Simulation summary

According to r²SCAN, the Ni_Sn defect in A15 Ta₃Sn (substituted fraction x = 1/8) has a lattice constant a of 5.269 Å, an average of the 12 shortest interatomic distances from the doping site of 2.878 Å and a volumetric strain based on volume per atom of -1.357 %.
At the r²SCAN level, Sn substituting for Mg in MgRhSb (F-43m) (1 in 8) shows a lattice constant a of 6.225 Å, an average of the 4 shortest interatomic distances from the doping site of 2.624 Å and a volumetric strain based on volume per atom of 1.124 %.
According to rev-vdW-DF2, the V_Se⁰ defect (site 1 of 3) in NbW₃S₂Se₆ (Imm2, no. 44) (24-atom cell, μ_i = μ_i(pure element)) (remark: doubtful: it includes the strain energy of another functional's geometry) has a defect formation enthalpy ΔH_f of 2.62 eV.
According to vdW-DF-C09, Cu3Zn (C2/m) has a DOS near E_F (about ±0.4 eV) of 0.264 states/eV per atom.
At the optB86b-vdW level, the Sn_Ga defect (12-fold site) in IrGa₂ (P6̄2m, no. 189) (substituted fraction x = 1/18) (remark: doubtful: it includes the strain energy of another functional's geometry) shows a substitution energy of 0.83 eV.
At the v2-sregTM level, a (110)-cut slab of RuPdGa₂ (~9 Å thick) shows a DOS near E_F (about ±0.2 eV) of 0.460 states/eV per atom.
According to vdW-DF2, Hf₃Ir₃Co₃Al₂In (Imm2, no. 44) has a net magnetic moment μ of 0.25 μ_B/atom.
At the MS-B86bl level, Ta₂CSeTe (P3m1, no. 156) shows a DOS near E_F (about ±0.2 eV) of 0.191 states/eV per atom.